First-principles data

Ag2ZnSiSe4 (I-42m), on the lattice of Ag2ZnSiS4 by r²SCAN+D3(BJ)-ATM → calculated direct gap E_g,dir 1.436 eV
Al₄NSb₃ (I-42m) by DFT-r2SCAN → softest optical mode frequency at q = 0 (negative if unstable) 90.28 cm^-1
Rh3CuNi4 (P4/mmm) by BLYP → average DOS within approximately ±0.2 eV of the Fermi level 1.683 states/eV per atom, spin polarization ratio near the Fermi energy -12.77 %, largest local spin magnetic moment μ_spin 0.359 Bohr magnetons
CsKGe₂F₆ (Pm) by DFT (LDA) → volume 17.9 A^3/atom
In₃P₂As (P6₃mc) by DFT-PBEsol (remark: without LO-TO splitting) → ω_max(Γ) 327 cm^-1
VRu (Cmmm) by DFT-r2SCAN → softest optical mode frequency at q = 0 (negative if unstable) 79.24 cm^-1
alpha-quartz SiO₂ by GW (G₀W₀@HSE06) → calculated band gap 9.46 eV; vs experimental value: band gap 9.0 eV (quartz, approximate)
ZnTiF₆ (P-1) by DFT-PBEsol → ΔH_f -3.01 eV per atom